Calculated properties

Zn3Hg3Se3STe2 (#8) by r²SCAN => electron band mass 0.04 m₀
CdHgSTe (P3m1), neutral Hg vacancy (site 1 of 3), 36-atom cell by GGA-PBEsol (remark: doubtful) => net spin magnetisation per cell 0.483 μ_B, maximum atom-resolved spin moment 0.034 μ_B
BiHf9Si5 (#65), near configuration by PET-OMat-S (machine-learned potential) => pair interaction energy E_int (negative values indicate attraction) 0.121 eV
Au4Nb (#87) by GGA-PBEsol => volume 17.0 Å³ per atom
wurtzite gallium(III) phosphide, Ni-for-Ga substitution, 1 in every 18 substituted by BLYP (remark: doubtful: it includes the strain energy of another functional's geometry) => energy of substitution 1.46 eV
DyY2PdIn5 (Amm2) by r²SCAN => volume 24.2 Å³ per atom
Mn3VTe8, neutral vanadium on the Mn site in a sheet, 36-site supercell by r²SCAN (remark: doubtful: the moment doesn't fit the electron count, so bands are partly filled on this k-mesh) => net spin magnetisation per cell 29.8 μ_B, maximum atom-resolved spin moment 3.645 μ_B
Pt3Ca2Sb (#166), neutral Sb on the Pt site, 24-site supercell by HSE => DOS within ~0.4 eV of E_F 0.321 states/eV per atom
AlRh8Mg4Si3 (#221) by MS-B86bl => DOS within ~0.4 eV of E_F 0.208 states/eV per atom
MnSnAgTe3, (001) surface slab, film thickness ~9 Å, plane indexed on the ordered lattice, Se replacing the outermost Te atoms by LDA => total magnetic moment per atom 0.67 Bohr magnetons per atom
InRh2Mg (#63) by r²SCAN => DOS within ~0.4 eV of E_F 0.329 states/eV per atom
MoYN3 (#11) by GGA-PBEsol (remark: doubtful) => directional harmonic mean hole mass ⟨1/m_h*⟩⁻¹ 0.718 m₀
Ir2V (#141) by LDA (remark: doubtful: it includes the strain energy of another functional's geometry) => heat of formation -0.49 eV atom⁻¹
MoMgF6 (#12) by rVV10 => volume 12.9 Å³ per atom
Ga4Rh3 (#166), neutral Rh-site vacancy (14-fold site), 28-site supercell by mBEEF => DOS within ~0.4 eV of E_F 0.433 states/eV per atom
GaIn2Mg5(100) slab (#139), slab thickness = 4.5 Å by HSE (remark: doubtful: it includes the strain energy of another functional's geometry) => γ_surf 0.63 J/m^2
Ni9Mn2Sb (#123), neutral Sb on the Mn site, 48-site supercell by PBEsol+DMFT => largest paramagnetic-state d-shell local moment at long times 3.467 μ_B, maximum instantaneous local moment of a d shell 3.640 μ_B
ordered WSe1.5Te0.5 (#1), Bi-for-Se substitution (site 5 of 6), 1 in every 12 substituted by r²SCAN+D3(BJ) => a 3.349 angstrom, lattice constant b 5.827 angstrom, lattice constant c 14.10 angstrom, average distance from the impurity site to the 3 nearest atoms 2.846 angstrom, relative variation of the volume per atom 2.468 %
PbSr4S5(110) slab (#87), slab thickness = 6.7 Å by BLYP (remark: doubtful: it includes the strain energy of another functional's geometry) => γ_surf 0.60 J/m^2
Sn2Zn2Cu4TeS5Se2 (#1), middle pair by HISS (remark: doubtful: it includes the strain energy of another functional's geometry) => pair interaction energy E_int (negative values indicate attraction) 0.014 eV
cadmium metaniobate (CdNb2O6) (#12) by LDA (remark: doubtful: it includes the strain energy of another functional's geometry) => heat of formation -2.69 eV atom⁻¹
Ni5Co4Fe4(100) slab (#87), slab thickness = 4.5 Å by r²SCAN => total magnetic moment per atom 1.84 Bohr magnetons per atom
ZnAg2F5(001) slab (#63), slab thickness = 5.3 Å by r²SCAN+D3(BJ) => work function Φ 6.60 eV
ordered ZrSe0.25S1.75 (#160) by GW (G₀W₀@r²SCAN) => theoretical band gap E_g 1.25 eV
Mo3Zr2Si4 (#14), neutral Ar at an interstitial site, 36-atom supercell, referenced to the pure elements by r²SCAN => ΔE_f 10.36 eV
ScHfZr2N (P2/m), W substituting for Sc, 1 in 6 by mBEEF => DOS within ~0.4 eV of E_F 0.805 states/eV per atom
Zn3CdS2Se2 (#115), N-for-S substitution, 1 in every 8 substituted by HSE => theoretical largest E_g near the Fermi energy 2.089 eV, theoretical E_gap (HOMO-LUMO) 0.000 eV
cooperite (platinum monosulfide), Cd-for-Pt substitution, 1 in every 16 substituted by HSE => theoretical largest E_g near the Fermi energy 1.387 eV, theoretical E_gap (HOMO-LUMO) 1.387 eV; vs experiment: undoped PtS (tetragonal, B17, P42/mmc): optical gap = 0.8 eV (polycrystal)
AlIn5P6 (#146) by r²SCANh => theoretical band gap E_g 2.03 eV
ordered Hf0.625Zr0.375C (#156), neutral C-site vacancy (site 8 of 8), 48-atom supercell, referenced to the pure elements by HSE (remark: doubtful: it includes the strain energy of another functional's geometry) => ΔE_f 0.81 eV
ScNi2Sb (P63/mmc), (10-10) surface, 10.9 Å film by LDA => work function Φ 3.70 eV
IrSc6O12 (#148) by PBE0 => theoretical E_gap (HOMO-LUMO) 2.836 eV, maximum atom-resolved spin moment 1.470 μ_B